Computed values

TiNiCu2 (I4/mmm), (112) surface, no spin by r²SCAN -> work function Φ 4.74 eV